Computed values

SnSi5 in Fmm2, neutral Sn vacancy (site 1 of 2), 36-atom cell by DFT (PBEsol) (remark: doubtful) => total spin magnetic moment of the cell 0.140 Bohr magnetons, largest atomic spin magnetic moment 0.013 Bohr magnetons
Zn3CdSSeTe2 in Pmm2, No. 25 by MACE-MPA-0 (machine-learned potential) => Hill shear modulus 19.86 GPa, aggregate Young's modulus Y (VRH) 52.38 GPa, maximum zone-centre phonon frequency ω_max of the modelled cell 251.1 cm⁻¹, energy relative to the composition-weighted average of Cd4SSeTe2 and Zn4SSeTe2 in their Pmm2 forms 4.921 meV/atom, ν_VRH 0.319, aggregate compressional wave velocity V_P 3.818 km s⁻¹